Calculated properties

ordered Hf0.5Zr0.5O2 in Pc, #7, substitutional N impurity at the O site, at an O site coordinated by 1 Hf and 2 Zr (mean distance 2.11 Å), magnetic moment 0 μB in charge state +3 and 1 μB in charge state +2, metastable configuration in charge state +2 / HSE06 hybrid DFT (remark: it has rearranged away from the named sites; a lower electronic state was found; such energies were too low in their lab check) / vertical emission energy if radiative (electron capture at charge +3): 0.35 eV
beta-N4Si3 in P63/m, #176, pair made of a substitutional Ti impurity at the Si site and a N monovacancy, 3-fold Si-coordinated N site, mean distance 1.73 Å, total magnetic moment 0 μB for q = +3 and 1 μB for q = +2, metastable configuration for q = +3 / DD-r2SCAN (remark: one charge is never the lowest (negative U); such values missed their lab check) / vertical emission energy if radiative (electron capture at charge +3): 5.18 eV / vertical photoionization energy (hole release from charge +3): 1.77 eV